Calculated properties

r2SCAN gives Mg₈Ca (I4/mmm, #139) a width of hyperbolic range of 0.00 eV and a mean interband ε2 from 800 to 2500 nm of 65.